Calculations on the recoil ejection of Ru from the surface of initially adsorbate-free Ru(0001) slab with O added at an areal density of 1.3 nm⁻² (out-of-plane outward kick to Ru, recoil energy 9.393 eV, surface bonds 9 Ru-Ru and 1 Ru-O, 1.09 Å below the highest atom, 0.76 nm² cell, T 0 K, one MD run) with r²SCAN molecular dynamics yield a force pulling the Ru atom back toward the surface at 131.2 fs of 0.96 eV/Å, a force pulling the Ru atom back toward the surface at 167.2 fs of 0.49 eV/Å and a force pulling the Ru atom back toward the surface at 209.2 fs of 0.24 eV/Å.